DFT results

Crystal, Space group, Theory, Electron effective mass m* [m_0]
AuSbS₂, Pm, r²SCAN+D4, 0.29